First-principles data

gaseous Ga(tfac), tfac: trifluoroacetylacetonato
functional: PBE0-D3(BJ)
shortest Ga-O distance, centre to ligand: 2.057 angstrom
longest Ga–O distance from central atom to ligand: 2.063 angstrom
q(Ga) of the central atom, IAO: 0.45 e
QTAIM charge on the central Ga: 0.76 e